{"compound": "rubidium trifluorocadmate (RbCdF3)", "space_group": "Pm-3m, #221", "system": "-2.25% equibiaxial strain in (110)", "method": "RPBE", "remark": "doubtful", "directionally averaged hole effective mass (harmonic mean) [m0]": 1.017}
{"compound": "Li2BiNbO6", "space_group": "Amm2, #38", "system": "uniaxial strain ε = -1.5% along [010]", "method": "GGA-PBE", "remark": "doubtful: the gap is so narrow that the bands may be inverted", "directionally averaged hole effective mass (harmonic mean) [m0]": 3.500}
{"compound": "ordered Ge0.375Si0.625", "space_group": "C2/c, #15", "method": "GGA-PBE", "directionally averaged hole effective mass (harmonic mean) [m0]": 0.161}
{"compound": "AlVS4", "space_group": "I-4", "method": "GGA-PBEsol", "directionally averaged hole effective mass (harmonic mean) [m0]": 0.801}